Computed values

substitutional Cl on the Se site in freestanding GaSe monolayer by HSE06 (remark: such sites, shapes and spins missed their lab check) -> net spin magnetic moment (q = -1) 0.0 μB, nearest-neighbor Cl–Ga distance in charge state -1 2.25 Å, Bader charge of Cl for the defect in charge state -1 -0.66 e
Al_Zr substitutional defect in amorphous Zr61Ni39, site-averaged by PBEsol on r2SCAN geometries (remark: not checked against measurements; a learned potential made the glass; only 1 site gave a value; sites were chosen for an easy hop of the host's atom) -> vacancy binding energy, Eb, with a neighbouring Zr vacancy (positive if attractive) 0.01 eV
O vacancy with added F near the amorphous Al2O3/amorphous InGaZnO4 interface, distance from interface 1 into the amorphous InGaZnO4: 2.4 Å by HSE06 (remark: one site in one model; a nearby site is lower; a lower state of another sort isn't counted; a lower structure may be missing; includes a wider rearrangement of the stack; not checked against measurements) -> energy to release F to an interstitial site 6.3 Å into amorphous InGaZnO4, Fermi level at the CBM of amorphous InGaZnO4 2.12 eV
the reaction cyclo[C(CHCH2)CHCHCHCHCH]* → cyclo[C(CHCH)CHCHCHCHCH]* + H* on Ru(10-11) by optB88-vdW//rev-vdW-DF2 (remark: the same calculation in rev-vdW-DF2 missed its lab check) -> barrier height from the adsorbed reactant to the transition state 0.46 eV, saddle-point energy with respect to the gaseous reactant -3.29 eV
low-density amorphous InGaZnO4 (4.75 g/cm³), Ga atom (neighbours O at 1.82, 1.84 and 1.89 Å; H at 1.64 Å; nearest metal In at 3.16 Å; 1.64 Å from the defect) at an O vacancy holding two H (charge 0; as two H on metals; the missing O was bonded to 2 In and 1 Ga; nearest metals Ga at 1.7 Å, In at 2.0 Å, In at 2.4 Å, Ga at 3.3 Å and Zn at 3.8 Å) by r2SCAN (remark: not checked against measurements; a learned potential made the glass; with the core hole its sign may differ) -> initial-state contribution to the Ga 1s binding energy shift from the average over Ga atoms in the defect-free film 0.53 eV, Ga 1s binding energy shift without final-state effects, relative to the same atom in the absence of the defect 0.71 eV
clean (100) surface of TiN by RPBE ΔSCF on r2SCAN+rVV10 geometries (remark: its lab check passed, but had no case like this; its calibration, in a metal, may not carry over) -> BE(Ti 2p3/2, bulk interior) rel. to EF, calibrated to one expt. line 454.75 eV
a-HfO2 with Pt(111) top and bottom electrodes, Hf atom (bonded to 7 O at 2.06 to 2.27 Å; 5.5 Å into the amorphous HfO2 from the electrode's outer plane) in a stack by PBEsol ΔSCF on r2SCAN geometries (remark: atoms' shifts narrowly missed their lab check; one small model of the interface; the stack has a lower, rebuilt form; the oxide's binding energies are probably too high) -> Hf 4f chemical shift with respect to HfF4 vapour (solid's binding energy from the Fermi level, vapour's from the vacuum level) -9.42 eV
(Mg, Ta) co-doped monoclinic ZrO2 (P21/c) with 3.12% Mg and 6.25% Ta on the cation sites, zero stress, one Zr29Ta2MgO64 special quasirandom structure (SQS) by PBEsol (remark: not checked against measurements) -> computed band gap Eg (counting any defect levels) 3.5 eV
gaseous InCl3(NHMe2) by PBE0-D3(BJ) -> central-atom-to-ligand In-Cl distance 2.335 Å, central-atom-to-ligand In-N distance 2.271 Å, IAO partial charge of the central In atom 0.96 e, Q_Bader of the central In 1.66 e
amorphous SiO2 with 4.1 OH per nm², carrying the product of O-H* + Ru(EtCp)(dmpd) → O-Ru(EtCp)* + Hdmpd, reaction Ru(EtCp)* + H2 → RuH(EtCp)* + H* (with that H on an atom that held the fragment), 1.45 nm² periodic slab model by r2SCAN+rVV10 (remark: not checked against measurements; one patch of a glass that a learned potential made; the precursor's own reaction is doubtful; the reference surface isn't in its lowest form; the reference surface relaxed to a lower form; the slab has a lower form) -> barrier height measured from the adsorbed state 0.86 eV, saddle-point energy relative to the isolated reactants 0.44 eV
the gas-phase dissociative electron attachment e⁻ + TeH(CF3) → Te(CF3) + H⁻ by CCSD(T)//ωB97X-D3(BJ) (remark: not checked against measurements) -> thermodynamic threshold (T = 0 K) 2.02 eV
thermal ALD of Rh on Rh(111) from [RhCl(PF3)2]2, then HCHO, doses: 10 Pa for 2 s then 100 Pa for 10 s, with 5 s purges by a mean-field microkinetic model on RPBE//rev-vdW-DF2 (worse than guessing on published processes) (remark: this model missed its lab check; unlimited, CVD-like growth from an endless supply of gas) -> net GPC (Rh, 400 °C) 15 atoms/nm²
Rh(CH2CHCH2)3 + SiH2Cl2 → Rh(CH2CHCH2)2Cl + SiH2ClCH2CHCH2 ligand-exchange transition state in the gas phase, singlet reaction channel by ωB97X-D3(BJ) -> length of the forming Si–C bond 1.91 Å, Mayer bond order of the developing silicon–carbon bond 0.99
gaseous RuCl(NH2)⁺, quartet, cation of: amidochlororuthenium by ωB97M-V//ωB97X-D3(BJ) (remark: the doublet is spin-contaminated, so the true gap may differ much) -> ΔEel(quartet → doublet) 0.28 eV
the gas-phase reaction Si(NMe2)3(NSi2H6) → Si(NMe2)3 + NSi2H6, NSi2H6: disilylamido by ωB97M-V//PBE0-D3(BJ) (remark: not checked against measurements) -> bond dissociation energy at 298 K (as an enthalpy) 512.6 kJ/mol, ΔG_rxn at 298 K and 1 bar 444 kJ/mol, ΔG_rxn at 500 K and 1 bar 399 kJ/mol, ΔG_rxn at 700 K and 1 bar 355 kJ/mol
Pca2_1 Hf0.5Zr0.5O2 (100) slab in vacuum (8 cation layers), polar axis: c, ordering: alternate Hf and Zr planes, adsorbates: none by r2SCAN+rVV10 (remark: not checked against measurements; the k-mesh can miss a band edge) -> electron affinity (EA) based on the bulk conduction band edge, on the face with positive polarisation charge 3.27 eV, electron affinity from the bulk CBM at the negative polar surface 3.56 eV